Computed values

1. gas-phase dissociative ionization e⁻ + triaz → (CH3)2CHNNN⁺ + iPr + 2 e⁻, parent molecule: the neutral radical of the 1,3-diisopropyltriazenido ligand: PBE0-D3(BJ)//ωB97X-D3(BJ) (remark: not checked against measurements) thermodynamic threshold energy at 0 K 9.94 eV
2. elementary step SiI2* + * → SiI* + I* on NbSi2(10-12) with Si termination: r2SCAN+rVV10//rev-vdW-DF2 (remark: the same calculation in rev-vdW-DF2 missed its lab check) transition-state energy relative to the gas-phase reactant -2.60 eV
3. stack of α-In2Se3 (fourfold side up), α-In2Se3 (fourfold side down) and α-In2Se3 (fourfold side down) (bottom to top) in AcBbA BcCaB CaAbC stacking, sites lettered from the bottom, anions in capitals: rev-vdW-DF2 (remark: not checked against measurements; rough, as the gap is nearly or fully closed) mean on-site electrostatic potential of layer 2 with respect to that of layer 1 (layers labeled from the bottom) 149.7 mV, mean on-site electrostatic potential of layer 3 with respect to that of layer 2 (layers labeled from the bottom) -796.4 mV
4. isolated neutral Ge–Tc atom pair, lowest electronic state found, spin-unrestricted: scalar-relativistic Hartree-Fock (remark: unlike r2SCAN's) difference between the numbers of majority- and minority-spin electrons at 1.3 Å 3, difference between the numbers of majority- and minority-spin electrons at 1.4 Å 3, difference between the numbers of majority- and minority-spin electrons at 1.5 Å 3
5. gas-phase reaction [WO2Cl2]2 → 2 WO2Cl2: a collision-limit estimate on ωB97M-V//PBE0-D3(BJ) (remark: not checked against measurements; at the collision or kT/h limit) common logarithm of an upper bound on the high-pressure-limit rate constant in s⁻¹ at 200 °C 13.0
6. Al(CH3)Cl2 adsorbed on Al-terminated θ-CuAl2(001): rev-vdW-DF2 (remark: this method missed its lab check on binding energies) G_ads (harmonic), 10 Pa, 200 °C -0.33 eV, G_ads (harmonic), 10 Pa, 300 °C -0.07 eV, G_ads (harmonic), 10 Pa, 400 °C 0.18 eV
7. gas-phase dissociative ionization e⁻ + InMe2(PH3) → InMe(PH3) + CH3⁺ + 2 e⁻: r2SCAN-D4//ωB97X-D3(BJ) (remark: not checked against measurements) thermodynamic threshold energy at 0 K 11.33 eV
8. B–O bond scission of BO* to B* + O* over Rh(211): optB88-vdW//rev-vdW-DF2 (remark: the same calculation in rev-vdW-DF2 missed its lab check) E_a from the adsorbed reactant 1.86 eV
9. [Ge(C6H4O7)(OH)2(H2O)]²⁻(aq), octahedral, singlet, ligand bound by 1 alcohol O and 2 carboxyl O; ligand, in any protonation state: citrate: ωB97M-V/SMD//B3LYP-D4 with 12 explicit outer waters total IAO charge on the outer water molecules -0.52 e
10. reactant complex of the gas-phase reaction HfCpCl3 + Si(NH2)4 → Hf(NHSi(NH2)3)CpCl2 + HCl, singlet; second reactant: a molecular model of an amino group; surface modeled: silicon nitride: ωB97X-D3(BJ) entropy change from the isolated reactants at 298 K and 1 bar -204.8 J/(mol K), hafnium–nitrogen interatomic distance for the additional bond joining the reactants 2.37 Å, Mayer bond order (MBO) of the additional Hf–N bond linking the reactants 0.48, net Hirshfeld charge on the first reactant moiety -0.35 e
11. gas-phase dissociation WF5(SMe) → WF5 + SMe: r2SCAN-D4//ωB97X-D3(BJ) (remark: not checked against measurements) D_0 2.65 eV
12. aqueous-phase hydrolysis of the Ge-Si linkage by water in the Ge(OH)3-SiH3 cluster representing SiGe, 3 further explicit waters, in pure water, associative path: r2SCAN-D4/SMD//B3LYP-D4 (remark: this method missed its lab check) ΔG(separated reactants → reactant complex) at 25 °C 7.9 kJ/mol, G(first intermediate, adduct) − G(separated reactants) at 25 °C 68.1 kJ/mol, Gibbs free energy change ΔG on going from the separated reactants to the second TS (Ge–Si scission) at 25 °C 159.8 kJ/mol, ΔG of the second intermediate vs. separated reactants (bond broken, new group bound to the center, 25 °C) 152.9 kJ/mol, Gibbs free energy of the product complex relative to the separated reactants at 25 °C -4.9 kJ/mol
13. Nb (niobium metal) in Im-3m, in shear on (112) along [-1-11], other stresses relaxed: DFT (r2SCAN) (remark: the structure may change to another form before the highest stress) true shear stress τ at γ = 14% 4.72 GPa, true shear stress τ at γ = 17.5% 5.76 GPa, true shear stress τ at γ = 21% 6.12 GPa, true shear stress τ at γ = 22.8% 5.96 GPa, true shear stress τ at γ = 24.5% 5.48 GPa
14. freestanding HfO2 membrane with (001) faces and 4 cation layers, derived from the polar oIII polymorph (Pca2_1), polar axis c, 1×2 cell, with 1 × (O²⁻ added on the positive face and O²⁻ taken off on the negative face) per 52 Å² cell, faces named by its polarization as cut: HSE06 on r2SCAN+rVV10 geometries (remark: not checked against measurements; the film left that phase as it relaxed, and what it became depends on the search; rough, as the bare film leaves this phase) (E − E_bare)/N for N charge pairs placed on the film's surfaces 0.615 eV
15. gaseous In(allyl)3, name: tris(allyl)indium: ωB97X-D3(BJ) E_ZPE 5.712 eV
16. amorphous Si3N4 with 4.3 NH2 and 4.3 NH per nm², N atom (bonded to 2 C and Mo, and to Si of the surface) of intact adsorbed Mo(NMe2)4, coverage 0.86 per nm²: r2SCAN ΔSCF on r2SCAN+rVV10 geometries (remark: its lab check passed, but had no case like this; one small patch, and a learned potential made the glass; the surface is metastable, as it has a lower form; partly dissociated, with a bond stretched by over 18%; a bond of the surface opens) N 1s core-level binding energy (CLBE, from the surface's pre-adsorption vacuum level, aligned to one measured peak) 403.52 eV, E_B(N 1s) − E_B(substrate N 1s) 2.50 eV, N 1s initial-state shift vs. the substrate line 2.46 eV, final-state contribution to the N 1s core-level shift relative to the substrate peak 0.04 eV